Computed values

MnCo intermetallic (Pmma, No. 51), +1% biaxial strain in the (001) plane / PET-OMat-S (machine-learned potential) / min. optical phonon freq. at Γ (imag. as negative): 155.5 cm^-1
silver zinc indium oxide (AgZn2InO4) (I-42m, No. 121) / SevenNet-0+D3(BJ) (machine-learned potential) / min. optical phonon freq. at Γ (imag. as negative): 52.56 cm^-1
tungsten aluminum oxide (WAlO4) (Cmmm, No. 65), +2% biaxial strain in the (001) plane, other dimensions held / PET-OMAD-S (machine-learned potential) / min. optical phonon freq. at Γ (imag. as negative): 162.7 cm^-1
L12-ordered Au3Cu, -1.5% uniaxial strain along [111] / HSE06 / min. optical phonon freq. at Γ (imag. as negative): 83.38 cm^-1
rubidium lithium tin chloride (RbLiSnCl6) (P312, No. 149), at 3 GPa / PBEsol / min. optical phonon freq. at Γ (imag. as negative): 27.20 cm^-1 / one-third of the trace of the high-frequency dielectric tensor: 3.047 / zero-frequency electronic refractive index (directional average): 1.746 / n_e − n_o: -0.072
scandium ruthenium carbide (ScRu3C) (Pm-3m, No. 221) / optB86b-vdW / min. optical phonon freq. at Γ (imag. as negative): 125.8 cm^-1
tau-MnAl (P4/mmm), -0.8% biaxial strain in the (110) plane / HSE03 (remark: doubtful) / min. optical phonon freq. at Γ (imag. as negative): 250.5 cm^-1
CdZn2HgSeTe3 (Cm, No. 8), -1% biaxial strain in the (001) plane / PET-OMAD-S+D3(BJ) (machine-learned potential) / min. optical phonon freq. at Γ (imag. as negative): 17.47 cm^-1